[r2SCAN+rVV10 with HSE06 band edges] 2H-MoSe2 (P63/mmc), interstitial Pd, in the growth that favours it most, with chemical potentials relative to the elements of -0.02 eV for Pd (remark: a lower state may be missing; not checked against measurements): charge-state 0 formation energy (EF at the VB maximum) = 1.39 eV, defect formation enthalpy with the Fermi energy at midgap = 1.39 eV
[r2SCAN+rVV10 with HSE06 band edges + a hydrogenic model with r2SCAN's band mass] rock-salt PbSe (Fm-3m), Gd on Pb's site, with chemical potentials relative to the elements of 0 eV for Gd and 0 eV for Pb (remark: the guest's 4f shell is frozen; not checked against measurements): charge-state 0 formation energy (EF at the VB maximum) = -3.40 eV